Calculated properties

polar o-phase (Pca21) ZrO2 (010) film with 6 layers of metal ions and vacuum on both sides, polar axis c, 2×1 cell, bare, doped with 1 La for Zr and 1 interstitial H per 54 Å² cell, dopants in the outermost cation layer
functional: r2SCAN on r2SCAN+rVV10 geometries
remark: the same calculation in r2SCAN+rVV10 missed its lab check; the doped film is only metastable with the dopants in the middle
E_seg(La) relative to mid-slab sites (negative if the segregated site is preferred): -1.630 eV per La